Simulation summary

| Crystal | Symmetry | Method | Formation enthalpy [eV/atom] |
|---|---|---|---|
| KMgAuSe2 | P2/c | DFT (r2SCAN) | -1.09 |